{"compound": "otherwise H-terminated Si(001)-(2×1) with a top layer of Ge", "system": "reaction Cl* + H* → HCl(g) (recombinative desorption) at the two atoms of one dimer (Ge-Cl and Ge-H), 2.36 nm² cell", "method": "ωB97M-V//r2SCAN+rVV10 with a CCSD(T) cluster correction", "remark": "r2SCAN+rVV10 missed its lab check on barriers; no saddle was found", "E_act [eV]": 2.20}
{"compound": "isolated system of one neutral bromine atom and one neutral gold atom", "system": "lowest electronic state found, classical scattering by the repulsive part of the potential, by centre-of-mass energy", "method": "scalar-relativistic ωB97M-V", "remark": "not checked against measurements", "σMT(E = 100 eV) [Å²]": 4.93, "σMT(E = 300 eV) [Å²]": 3.25, "σMT(E = 1000 eV) [Å²]": 1.87, "σMT(E = 3000 eV) [Å²]": 1.03}
{"compound": "bare Mo(110)", "system": "reaction Mo(C6H6)2 → C12H11Mo* + H* (by C-H scission) at a full inhibitor layer of acetic acid (bound by AcOH → C2H3O* + O* + ½ H2; 3.9 per nm²), less one molecule per cell,, 1.54 nm² cell, gas at 10 Pa", "method": "transition-state theory on optB88-vdW//r2SCAN+rVV10", "remark": "not checked against measurements; a spectator ligand has slipped on or left its metal; an unconfirmed saddle; the inhibitors move aside, over an unknown barrier; with estimated vibrations", "log10 of the rate constant from the adsorbed state in s⁻¹ at 250 °C": 12.3, "log kb (base 10, backward reaction, s⁻¹) at 250 °C": 7.5}
{"compound": "amorphous InGaZnO4", "system": "O atom (bonded to 1 Ga and 2 Zn; 2.54 Å from the defect) at interstitial H (charge -1; as H on metal; nearest metals Zn at 1.7 Å, Zn at 1.7 Å, Ga at 2.2 Å, In at 2.8 Å and In at 3.0 Å)", "method": "HSE06 on r2SCAN geometries", "remark": "such values missed their lab check; a learned potential made the glass; usually not the lowest form at this charge", "NQCC C_Q for ¹⁷O [MHz]": 4.36}